Formula	Case	Method	Magnetic moment from the spin density inside the W's atomic spheres at a simulation time of 153.09 fs [Bohr magnetons]	Magnetic moment from the spin density inside the W's atomic spheres at a simulation time of 194.86 fs [Bohr magnetons]	Magnetic moment from the spin density inside the W's atomic spheres at a simulation time of 251.62 fs [Bohr magnetons]	Magnetic moment from the spin density inside the W's atomic spheres at a simulation time of 319.02 fs [Bohr magnetons]
clean W(100) surface	recoil ejection of W from the surface, 13.4 eV recoil of the topmost W atom (9 W-W bonds to the surface) at 25° to the outward normal, random open azimuth, 0.80 nm² supercell, 0 K, one trajectory	r2SCAN molecular dynamics	4.20	4.38	4.51	4.56